{"formula": "rhombohedral CaAg2Ge", "sg": "R-3m", "xc": "r2SCAN+SOC", "volume [Å³ per atom]": 21.7}
{"formula": "monoclinic Ge3PbC4", "sg": "Pm", "xc": "SOGGA", "volume [Å³ per atom]": 14.4}
{"formula": "monoclinic CoCu5Al6", "sg": "C2/m", "xc": "PBEsol", "volume [Å³ per atom]": 12.5}
{"formula": "orthorhombic NbW", "sg": "Cmmm", "xc": "vdW-DF3-opt2", "volume [Å³ per atom]": 16.6}
{"formula": "Ag4Zn2Si2Se7S", "sg": "P1", "xc": "r2SCAN", "volume [Å³ per atom]": 23.7}
{"formula": "trigonal RbNaTeBr6", "sg": "P312", "xc": "PET-MAD-S 1.6 (machine-learned potential)", "volume [Å³ per atom]": 39.3}
{"formula": "orthorhombic FrCs3I4", "sg": "Cmmm", "xc": "HSE06", "volume [Å³ per atom]": 60.6}
{"formula": "trigonal SrMg2P2O8", "sg": "P-3", "xc": "WC", "volume [Å³ per atom]": 14.3}
{"formula": "tetragonal YAlO2S", "sg": "P4mm", "xc": "r2SCAN+rVV10", "volume [Å³ per atom]": 14.5}
{"formula": "L12 Pd3Au", "sg": "Pm-3m", "xc": "OFR2", "volume [Å³ per atom]": 15.2}
{"formula": "rhombohedral WSTe", "sg": "R3m", "xc": "r2SCAN+rVV10", "volume [Å³ per atom]": 21.7}
{"formula": "monoclinic SrZnInCdGa", "sg": "C2", "xc": "HSE06", "volume [Å³ per atom]": 24.2}